Calculated properties

With r2SCAN, we obtain for the Zr$_3$Ta$_2$AlC$_2$(11$\bar{2}$0) surface (space group P3m1, No. 156) (slab thickness = 4.7 Å) a density of states within about 0.2 eV of the Fermi energy of 0.832 states/eV per atom.

With r2SCAN, we obtain for the (100) surface of Nb3Al8 (space group C2/m) (9.2 Å film) a density of states within about 0.2 eV of the Fermi energy of 0.408 states/eV per atom.

Calculations on the Zr$_2$Ga(10$\bar{1}$0) surface (space group P6$_3$/mmc, No. 194) (slab thickness = 8.3 Å) with PBEsol (remark: doubtful) yield a density of states within about 0.2 eV of the Fermi energy of 1.303 states/eV per atom.

With HISS, we obtain for the (001) surface of Y2RhAl4Ge2 (space group I4/mmm) (9.8 Å film) a density of states within about 0.2 eV of the Fermi energy of 0.514 states/eV per atom.

Calculations on the Nb(10$\bar{1}$0) surface (space group P6$_3$/mmc, No. 194) (slab thickness = 14.1 Å) with r2SCAN+rVV10 yield a density of states within about 0.2 eV of the Fermi energy of 0.984 states/eV per atom.

Calculations on the In$_2$GaTe$_2$Se(100) surface (space group I4mm, No. 107) (slab thickness = 4.2 Å) with HISS yield a density of states within about 0.2 eV of the Fermi energy of 0.387 states/eV per atom.

With PBEsol, we obtain for a (001) film of PdNi (about 9 Å thick ({311} on the underlying cubic axes)) a density of states within about 0.2 eV of the Fermi energy of 1.506 states/eV per atom, a spin polarization near E$_F$ of -75.52 % and a largest single-site spin moment (m$_{max}$) of 0.825 Bohr magnetons.

With LDA, we obtain for the MgSc$_4$AgZn$_2$(11$\bar{2}$0) surface (space group R$\bar{3}$m, No. 166) (slab thickness = 11.9 Å) a density of states within about 0.2 eV of the Fermi energy of 1.156 states/eV per atom.

Calculations on the BaPdP(100) surface (space group I4$_1$md, No. 109) (slab thickness = 8.7 Å) with HSE06 yield a density of states within about 0.2 eV of the Fermi energy of 0.538 states/eV per atom.

With vdW-DF2, we obtain for the Y$_3$CuGa$_2$Al$_3$(10$\bar{1}$0) surface (space group P$\bar{6}$2m, No. 189) (slab thickness = 12.0 Å) a density of states within about 0.2 eV of the Fermi energy of 0.487 states/eV per atom.

With rev-vdW-DF2, we obtain for the VMo$_2$(001) surface (space group I4/mmm, No. 139) (slab thickness = 9.2 Å) a density of states within about 0.2 eV of the Fermi energy of 1.630 states/eV per atom.

With PBEsol, we obtain for BaPtBi$_3$ (space group Pmn2$_1$, No. 31) a density of states within about 0.2 eV of the Fermi energy of 0.458 states/eV per atom, an arithmetic mean of the Voigt and Reuss shear moduli of 14.83 GPa, an E$_{Hill}$ of 40.93 GPa, a Poisson's ratio (Voigt–Reuss–Hill average) of 0.380, a longitudinal wave velocity of the polycrystalline aggregate of 2.703 km s⁻¹ and a S-wave velocity of the polycrystalline material of 1.188 km s⁻¹.